DFT results

The reaction Ga(acac)2* + F* + Hacac(g) → Ga(acac)3* + HF(g) at a top Ga atom (originally bonded to 5 F) on a-GaF3 (1.39 nm² surface cell) was studied in r2SCAN+rVV10 (remark: not checked against measurements; a state may be metastable; crowded by its periodic images; one site of one small amorphous model), where its reaction energy of the ligand uptake step equals 0.21 eV. Within r2SCAN meta-GGA, an Al atom dissolved interstitially in amorphous TiN (geometry-optimized from the largest cavities, site average) (remark: not checked against measurements; a learned potential made the glass; the glass settled further at some sites) is found to have a dissolution energy relative to bulk Al of 0.51 eV. Within DFT (PBEsol), La-doped monoclinic Hf0.5Zr0.5O2 (P21/c) with La on 12.5% of cation sites and charge-compensating vacancies on 3.12% of O sites (in-plane cell vectors of the polar phase's (001) plane scaled by 0% biaxial strain, own orientation of lowest energy, one special quasi-random Hf14Zr14La4O62 cell) (remark: not checked against measurements) is found to have a ⟨ε^S⟩, static relative permittivity of 20.3, a strain-clamped static relative permittivity normal to the film, longest cell axis out of plane and unique twofold axis in plane of 17.7, a mean optical dielectric constant of 5.06, a minimum principal static dielectric constant (clamped, constant strain) of 17.6, an intermediate principal clamped static permittivity ε^S of 21.3 and a largest principal low-frequency dielectric constant, clamped (fixed strain) of 22.2. Within r2SCAN+rVV10, the reaction Si4H10(g) → Si2H5* + Si2H5* (dissociative adsorption) at two neighbouring rebonded atoms at a step's foot (bare Si and bare Si) on otherwise H-covered Si(001)-2×1 with rebonded SB steps (4.73 nm² cell) is found to have a Si-Si distance at the transition state (a bond that the reaction forms, shorter of two) of 2.81 Å, a Si-Si distance at the transition state (a bond that the reaction forms, longer of two) of 3.25 Å, a TS bond length of the Si–Si bond that is cleaved of 2.36 angstrom and a lower bound on the magnitude of the imaginary frequency at the transition state of 109 cm^-1. Within HSE06 ΔSCF on r2SCAN+rVV10 geometries, a surface Ga atom (bonded to 4 O, and to N of the adsorbate; 2.0 Å below the adsorbate-free surface's top heavy atom) beside intact adsorbed Sn(NMe2)4 on clean surface of InGaZnO4 in the amorphous phase (coverage = 0.86/nm2) (remark: its lab check passed, but had no case like this; one small patch, and a learned potential made the glass) is found to have a ΔBE(Ga 2p3/2) vs. the substrate peak of 0.18 eV. Within optB88-vdW//rev-vdW-DF2, the reaction Ru(C2H5)* → Ru(CH3CH)* + H* on Ru(0001) (remark: this method puts whole depositions too far uphill) is found to have a ΔE of reaction with adsorbates at infinite separation of -0.13 eV. interstitial hydrogen in amorphous indium gallium zinc oxide (In:Ga:Zn = 5:1:6) (structure 4, 162 atoms per cell) was studied in HSE06 (relaxed in HSE06) (remark: a learned potential made the glass; not checked against measurements; the RPA puts such levels lower in energy), where its conduction band minimum minus the (+1/-1) transition level from the lowest formation energy over sites in each charge state (only the hydride included for -1) equals -0.97 eV and its CTL (+1/-1) depth from the CBM, most stable site at each charge equals -0.67 eV. Zr on In's site next to interstitial O in bixbyite In2O3 (space group Ia-3) (charge +1, C1 symmetry, local vibrational mode: the 2nd highest of 2, an asymmetric Zr-O-In stretch) was studied in r2SCAN meta-GGA (remark: may lie within the host's longitudinal optical band), where its kinetic energy distribution (KED) fraction for the O atom in the defect equals 0.47, its squared amplitude of the normalized mass-weighted eigenvector on an O atom close to the defect equals 0.14, its modal KE fraction (O neighbor, 1.47 Å from defect O) equals 0.08, its mode KE fraction on one Zr (2.09 Å from defect O) equals 0.03 and its angle between ⟨111⟩ and the displacement of the defect O atom equals 18 deg. the reaction Rh(Me-amd)(CO)2* → Rh(CO)2* + Me-amd* on Al/Rh-terminated RhAl(110) (Me-amd: N,N'-dimethylacetamidinate) was studied in harmonic transition-state theory on optB88-vdW//rev-vdW-DF2 (remark: the same calculation in rev-vdW-DF2 missed its lab check on barriers), where its log₁₀ of the forward rate constant k_f (s⁻¹) at 200 °C equals 12.6, its log₁₀ of the forward rate constant k_f (s⁻¹) at 300 °C equals 12.7, its log₁₀ of the forward rate constant k_f (s⁻¹) at 400 °C equals 12.7, its 300 °C reverse rate constant per site at unit coverages, log10(k/s⁻¹) equals 5.8 and its common logarithm of the reaction probability per molecule striking the surface from the gas at 300 °C equals 0.0. Within r2SCAN-D4//PBE0-D3(BJ), the gas-phase reaction Zr(NMe2)3(OiPr) → Zr(NMe2)3(OH) + propene (remark: not checked against measurements) is found to have a ΔH_rxn at 298 K of 74.3 kJ/mol. CpH* on Ir(211) was studied in rev-vdW-DF2, where its vibrational zero-point energy change accompanying adsorption equals 0.06 eV, its net charge of the adsorbed species by Bader analysis equals -0.05 e, its ΔΦ_ads at an area of 1.09 nm² per adsorbate equals -0.83 eV and its highest harmonic wavenumber of the adsorbate equals 3098 cm^-1. Within ωB97M-V//ωB97X-D3(BJ), the fragmentation of an isolated SnCl2(NH2)2 molecule into SnCl2(NH2)⁻ and NH2 upon electron attachment (remark: not checked against measurements) is found to have a thermodynamic threshold energy at 0 K of -0.36 eV. Within B2GP-PLYP-D3(BJ)//ωB97X-D3(BJ), gaseous WO(NH2)⁻ (triplet, anion of: amidooxotungsten) (remark: the singlet is spin-contaminated, so the true gap is probably about twice this; a ground state's spin is unsure) is found to have a ΔE_elec(singlet − triplet) of 0.25 eV. Within DFT-LDA, wurtzite AlN with Mg on 25% of the cation sites and Ta on 12.5% of the cation sites ((0001) film at -3% biaxial strain, one quasi-random Al30Mg12Ta6N48 cell) (remark: not checked against measurements) is found to have a static dielectric constant perpendicular to c at fixed strain of 9.12 and a low-frequency dielectric constant for E ∥ c, clamped cell of 10.95. The complex formed by a hydrogen interstitial defect and a fluorine-on-oxygen substitution in m-hafnium dioxide (charge 0, at a 3-fold site of O, C1 symmetry, local vibrational mode: the highest of 3) was studied in r2SCAN meta-GGA, where its kinetic energy distribution (KED) fraction for the H atom in the defect equals 0.97. the vapor-phase exchange reaction of SnCl4 with SiH3N(CH3)2 yielding Sn(N(CH3)2)Cl3 and SiH3Cl was studied in r2SCAN-D4//ωB97X-D3(BJ) (remark: not checked against measurements), where its Δ_rH(298 K) equals 20.2 kJ/mol.